crystal & symmetry & theory & result \\
\hline
Sc5AuSb2 & Pbam & r2SCAN meta-GGA & electrons per atom (filled shells, Sc 3d) 1.9; band centre from the Fermi level (filled shells, Sc 3d) -1.82 eV; electrons per atom (filled shells, Au 5d) 9.5; band centre from the Fermi level (filled shells, Au 5d) -5.53 eV; electrons per atom (filled shells, Sb 5s) 1.6; band centre from the Fermi level (filled shells, Sb 5s) -10.22 eV \\
C13H13NO3S & P-1 & r²SCAN+rVV10 & formation energy -0.2 eV/atom \\
BaAu4In4 & P42/nmc & r2SCAN meta-GGA & colour CIELAB (L*) 85; colour CIELAB (a*) -2; colour CIELAB (b*) 1; colour CIELAB (C*) 2 \\
Hf3CP2 & P-3m1 & r2SCAN meta-GGA & mean Bader basin volume (Hf) 12.5 Å³; mean Bader basin volume (C) 15.3 Å³; mean Bader basin volume (P) 21.6 Å³ \\